DFT results

PBE run on GeSiN2O (Cc), +1% biaxial strain in the (100) plane finished: average electron effective mass = 0.42 m₀
PBE run on Cu1 Sc1 Se2 (I4̄2d) finished: average electron effective mass = 1.21 m₀